Simulation summary

| formula | symmetry | theory | strongest IR peak position [cm-1] | intensity of the strongest infrared line [km/mol] | total infrared intensity [km/mol] | largest ω_LO among the polar modes [cm-1] | observed |
|---|---|---|---|---|---|---|---|
| silver copper sulfide (AgCuS) | No. 62 | DFT (r2SCAN) | 262 | 126 | 333 | 337 | - |
| Hf2Ru3Sb2 | No. 160 | DFT (r2SCAN) | 187 | 1709 | 5038 | 260 | - |
| ZnNi2AsO6 | No. 1 | r2SCAN+U and HSE06 | 576 | 944 | 6102 | 722 | - |
| Ag2SiF8 | No. 12 | r2SCAN and HSE06 | 624 | 1190 | 4027 | 828 | - |
| AgAuS4 | No. 13 | DFT (r2SCAN) | 328 | 86.5 | 440 | 480 | - |
| CsNdS2 | No. 166 | r2SCAN+rVV10 and r2SCAN | 165 | 1230 | 1564 | 282 | - |
| Ca3BiO3Cl3 | No. 62 | DFT (r2SCAN) | 518 | 668 | 4576 | 620 | - |
| MgNi4O8 | No. 166 | r2SCAN+U and HSE06 | 559 | 3367 | 7204 | 684 | - |
| BaAu2SnSe4 | No. 20 | r2SCAN+rVV10 and r2SCAN | 218 | 281 | 866 | 236 | - |
| antifluorite Mg2Ge | Fm-3m | DFT (r2SCAN) | 220 | 1222 | 1222 | 270 | - |
| Cs2CoSiO4 | No. 36 | r2SCAN+U and HSE06 | 893 | 1181 | 4097 | 973 | - |
| La2SF4 | R-3m | DFT (r2SCAN) | 181 | 1048 | 2872 | 429 | - |
| Cs3ZnBr5 | I4/mcm | r2SCAN+rVV10 and r2SCAN | 215 | 172 | 523 | 231 | - |
| MgZnIn2F6 | No. 225 | DFT (r2SCAN) | 34 | 1353 | 3357 | 449 | - |
| MgTe | R-3m | r2SCAN+rVV10 and r2SCAN | 248 | 365 | 440 | 298 | MgTe (phase not stated): zone-centre LO phonon 292 cm⁻¹ (300 K, Raman spectroscopy) |
| GeVO4 | No. 65 | PBEsol+U | 399 | 2927 | 8858 | 793 | - |